MgCdGe2P4 (I-4) (on the lattice of MgCdSi2P4) was studied in DFT-HSE06, where its calculated direct gap Eg,dir equals 1.962 eV.
Within DFT-PBEsol, AlInAsSb (Pmm2, no. 25) is found to have a calculated direct gap Eg,dir of 0.184 eV.
Within DD-r2SCANH, Be7CdS5Se3 (P3m1, no. 156) (+0.5% biaxial strain in the (0001) plane) is found to have a calculated direct gap Eg,dir of 3.602 eV.
BeAlB (F-43m) was studied in DFT-HSE06 (remark: doubtful), where its calculated direct gap Eg,dir equals 2.955 eV.
Within DFT-HSE06, CdMgSSe (Pmm2, no. 25) (+1.6% biaxial strain in the (010) plane) is found to have a calculated direct gap Eg,dir of 2.655 eV.
B2Al2PAs3 (Cm, no. 8) was studied in DFT-HSE06, where its calculated direct gap Eg,dir equals 1.349 eV.
Within HSE03, Sc3In3GaN7 (R3m) (-1% biaxial strain in the (0001) plane) is found to have a calculated direct gap Eg,dir of 1.788 eV.
rhombohedral Al4C3 (+1% uniaxial strain along [11-20]) was studied in RS-DDH, where its calculated direct gap Eg,dir equals 2.856 eV.
Cu2MgSiTe3Se (Cm, no. 8) was studied in PBEsol+U, where its calculated direct gap Eg,dir equals 1.025 eV.
GaLiSbH (P3m1, no. 156) was studied in DFT-HSE06, where its calculated direct gap Eg,dir equals 2.085 eV.
Within DFT-HSE06, CaMgSe2 (Cmcm) (on the lattice of CaMgS2) is found to have a calculated direct gap Eg,dir of 3.284 eV.
CuBO2 (I-42d, no. 122) was studied in DFT-HSE06, where its calculated direct gap Eg,dir equals 3.095 eV.
Within r2SCANh, V2MgO6 (C2/m, no. 12) is found to have a calculated direct gap Eg,dir of 4.053 eV.
Within DFT-HSE06, InGa4AsP4 (R3m) is found to have a calculated direct gap Eg,dir of 1.671 eV and an orientationally averaged effective hole mass (harmonic average) of 0.243 m0.
Within DFT-HSE06, VRbBr6 (C2/m, no. 12) is found to have a calculated direct gap Eg,dir of 1.380 eV.
Within DFT-HSE06, ZnCN2 (R-3m) (-0.8% biaxial strain in the (11-20) plane) is found to have a calculated direct gap Eg,dir of 4.760 eV.